* NbGaSi (Cmcm): DFT (r2SCAN) ε2 at 0.5 eV excluding the intraband (Drude) term 13, ε2 at 0.75 eV excluding the intraband (Drude) term 10, ε2 at 1 eV excluding the intraband (Drude) term 12, ε2 at 1.25 eV excluding the intraband (Drude) term 19, ε2 at 1.5 eV excluding the intraband (Drude) term 19, ε2 at 2 eV excluding the intraband (Drude) term 20